Calculated properties

Tl2ZnTe2 (C2/c) was studied in r²SCAN+rVV10, where its net spin moment equals 0.00 μ_B/atom.

Within r²SCAN+rVV10, Li2Ti2Sb2O (I4/mmm) is found to have a net spin moment of 0.00 μ_B/atom.

Y₅SbTe₄ (I4/mmm, #139) was studied in r²SCAN+rVV10, where its net spin moment equals 0.00 μ_B/atom.

Within r²SCAN, cubic V₃Si (remark: the magnetic order is undecided) is found to have a net spin moment of 0.19 μ_B/atom.

Within r²SCAN+rVV10, Ba₃V₂O₇ (I4/mmm, #139) (remark: the magnetic order is undecided) is found to have a net spin moment of 0.17 μ_B/atom.

Zr3Al (Pm-3m) was studied in r²SCAN, where its net spin moment equals 0.00 μ_B/atom.

Within r²SCAN+rVV10, Mo2Zn9Ga3 (P-3m1) is found to have a net spin moment of 0.00 μ_B/atom.

ScTi₂Sn (Cmcm, #63) was studied in r²SCAN, where its net spin moment equals 0.00 μ_B/atom.

Hf₈C₄N₃ (C2/m, #12) was studied in r²SCAN, where its net spin moment equals 0.00 μ_B/atom.

Within r²SCAN+rVV10, WSeS (P-3m1, #164) is found to have a net spin moment of 0.00 μ_B/atom.

Within r²SCAN, NdZnGe (P6₃/mmc, #194) (remark: 4f moments left out) is found to have a net spin moment of 0.00 μ_B/atom.

Within r²SCAN, Ag₂₄NiSb₇O₃₂ (C2, #5) (remark: the magnetic order is undecided) is found to have a net spin moment of 0.02 μ_B/atom.

Within r²SCAN+rVV10, Zn₂SnGeN₄ (Pc, #7) is found to have a net spin moment of 0.00 μ_B/atom.

Co₇Ni₂ (P-31m, #162) was studied in r²SCAN, where its net spin moment equals 1.58 μ_B/atom.

Zr₆CN₃ (R3, #146) was studied in r²SCAN, where its net spin moment equals 0.00 μ_B/atom.

Within r²SCAN, rock-salt GaTe (Fm-3m) is found to have a net spin moment of 0.00 μ_B/atom.